Simulation summary

Compound; Symmetry; System; Functional; Remark; Result
BaSe2Mo2O11; Cmc2_1, No. 36; +2.25% biaxial strain in (010), no Poisson relaxation; optB88-vdW; -; "energy relative to the unstrained cell 7.192 meV/atom; mean in-plane stress, positive in tension 3.289 GPa"
MnIr; P4/mmm, No. 123; applied [110]–[001] shear of +1.2%; HSE06; doubtful; "energy relative to the unstrained cell 0.748 meV/atom; shear stress 1.371 GPa"
Ni2CuSn4; R-3m; +1% biaxial strain in the (0001) plane; PET-OMAD-S (machine-learned potential); -; "energy relative to the unstrained cell 1.670 meV/atom; mean in-plane stress, positive in tension 1.437 GPa"
Cu4Ag3Rh; P2/m, No. 10; biaxial ε∥ = +2.4%, (001) plane; PET-OMAD-S (machine-learned potential); -; "energy relative to the unstrained cell 11.85 meV/atom; mean in-plane stress, positive in tension 5.422 GPa"
SrCF; C2/m; -1.5% biaxial strain in the (001) plane; PBEsol; -; "energy relative to the unstrained cell 2.775 meV/atom; mean in-plane stress, positive in tension -1.572 GPa"
NiY2Ge3; P6/mmm, No. 191; biaxial ε∥ = -3%, (11-20) plane; PET-OMat-S (machine-learned potential); -; "energy relative to the unstrained cell 20.48 meV/atom; mean in-plane stress, positive in tension -5.750 GPa"
In3PtPd2Ti3; P-62m, No. 189; ε = +3.6% along [0001], all other strain components zero; PET-OMat-S (machine-learned potential); -; "energy relative to the unstrained cell 6.597 meV/atom; uniaxial stress, positive in tension 3.246 GPa"
RhBaSO6; P312, No. 149; applied [0001]–[11-20] shear of +2.25%; PET-OMat-S (machine-learned potential); -; "energy relative to the unstrained cell 0.602 meV/atom; shear stress 0.649 GPa"
Mg3P2O8; Cmce, No. 64; biaxial ε∥ = +1%, (001) plane; PET-MAD-S 1.6 (machine-learned potential); -; "energy relative to the unstrained cell 1.396 meV/atom; mean in-plane stress, positive in tension 2.198 GPa"
Pb6S2SeTe3; Pmmm, No. 47; biaxial ε∥ = +0.75%, (001) plane; PET-OMat-S (machine-learned potential); -; "energy relative to the unstrained cell 0.839 meV/atom; mean in-plane stress, positive in tension 0.552 GPa"
dibarium trisilicate; P2_1, No. 4; biaxial ε∥ = -0.75%, (001) plane; PBEsol+D3(BJ); -; "energy relative to the unstrained cell 0.595 meV/atom; mean in-plane stress, positive in tension -0.861 GPa"
cubic SrTiO3; Pm-3m; -2.4% biaxial strain in the (111) plane; SevenNet-l3i5 (machine-learned potential); -; "energy relative to the unstrained cell 15.15 meV/atom; mean in-plane stress, positive in tension -8.493 GPa"
vysotskite (palladium sulfide); -; -1.2% [100] uniaxial strain; SevenNet-l3i5 (machine-learned potential); -; "energy relative to the unstrained cell 0.479 meV/atom; uniaxial stress, positive in tension -0.712 GPa"
TiMnCo4; F-43m; +3% biaxial strain in the (001) plane, other dimensions held; MACE-MPA-0 (machine-learned potential); -; "energy relative to the unstrained cell 22.33 meV/atom; mean in-plane stress, positive in tension 8.918 GPa"
KTaO3; Pm-3m; -1% biaxial strain in the (110) plane; PBEsol; -; "energy relative to the unstrained cell 3.468 meV/atom; mean in-plane stress, positive in tension -4.227 GPa"
In7P2As3Sb2; R3m; +1.5% uniaxial strain along [0001]; PET-OMat-S (machine-learned potential); -; "energy relative to the unstrained cell 1.588 meV/atom; uniaxial stress, positive in tension 1.126 GPa"
Zr4N2O5; I4cm, No. 108; biaxial ε∥ = +2%, (110) plane; r2SCAN+rVV10; -; "energy relative to the unstrained cell 11.67 meV/atom; mean in-plane stress, positive in tension 7.676 GPa"
Hg5Cu4Mn; P4/mmm, No. 123; +2.4% biaxial strain in (001), no Poisson relaxation; MACE-MPA-0 (machine-learned potential); -; "energy relative to the unstrained cell 10.07 meV/atom; mean in-plane stress, positive in tension 3.640 GPa"
ordered W0.25Mo0.75STe; P-6m2, No. 187; applied [11-20]–[1-100] shear of +2.25%; SevenNet-0+D3(BJ) (machine-learned potential); -; "energy relative to the unstrained cell 0.921 meV/atom; shear stress 0.630 GPa"
In4Ag3Ni5; P3m1, No. 156; +3% [11-20] uniaxial strain; r2SCAN; doubtful; energy relative to the unstrained cell 1.223 meV/atom
palladium metaarsenate; P-31m, No. 162; biaxial ε∥ = -1%, (10-10) plane; PET-MAD-S 1.6 (machine-learned potential); -; "energy relative to the unstrained cell 1.465 meV/atom; mean in-plane stress, positive in tension -2.269 GPa"
zinc oxide; P3m1, No. 156; +3.6% biaxial strain in (0001), no Poisson relaxation; rigid-ion Morse (force field); -; "energy relative to the unstrained cell 29.70 meV/atom; mean in-plane stress, positive in tension 10.38 GPa"
InBPSb; P3m1, No. 156; ε = -3.6% along [1-100], all other strain components zero; MACE-MPA-0 (machine-learned potential); -; "energy relative to the unstrained cell 9.902 meV/atom; uniaxial stress, positive in tension -4.136 GPa"
L12 TiPd3; Pm-3m; -3% biaxial strain in the (111) plane; MEAM (force field); -; "energy relative to the unstrained cell 28.35 meV/atom; mean in-plane stress, positive in tension -10.98 GPa"
C8H6S2; P2_1/c, No. 14; applied [001]–[010] shear of +1.2%; r2SCAN+D3(BJ); -; "energy relative to the unstrained cell 0.035 meV/atom; shear stress 0.077 GPa"
B4BiAsSb2; Amm2; +1.6% biaxial strain in the (001) plane, other dimensions held; PET-OMat-S (machine-learned potential); -; "energy relative to the unstrained cell 6.500 meV/atom; mean in-plane stress, positive in tension 3.505 GPa"
Ag6GeSO8; I41/amd; +4.5% shear strain between [100] and [001]; r2SCAN; -; "energy relative to the unstrained cell 2.360 meV/atom; shear stress 1.217 GPa"
87R-silicon carbide; R3m, No. 160; -0.75% [1-100] uniaxial strain; PBEsol; -; "energy relative to the unstrained cell 0.847 meV/atom; uniaxial stress, positive in tension -3.503 GPa"
FeSi-type ruthenium monosilicide; P2_13, No. 198; +2.4% [110] uniaxial strain; PBEsol; -; "energy relative to the unstrained cell 6.658 meV/atom; uniaxial stress, positive in tension 6.838 GPa"
ordered Mg0.25Cd0.25Zn0.5S; R3m, No. 160; biaxial ε∥ = +0.75%, (0001) plane; PET-OMAD-S (machine-learned potential); -; "energy relative to the unstrained cell 0.845 meV/atom; mean in-plane stress, positive in tension 0.825 GPa"
epsilon-bismuth oxide; -; ε = +2% along [100], all other strain components zero; SevenNet-0+D3(BJ) (machine-learned potential); -; "energy relative to the unstrained cell 0.770 meV/atom; uniaxial stress, positive in tension 0.665 GPa"
PtZr2S6; P-31m, No. 162; biaxial ε∥ = +1%, (0001) plane; vdW-DF3-opt1; -; "energy relative to the unstrained cell 1.533 meV/atom; mean in-plane stress, positive in tension 1.203 GPa"